DFT results

Q: What does r2SCAN give for an AlRu7Ti6(11-20) slab in R-3?
A: The work function φ is 4.20 eV.

Q: What does r2SCAN give for an Al2ZnAs2Te(011) slab in C222_1?
A: The surface energy σ is 0.65 J m-2.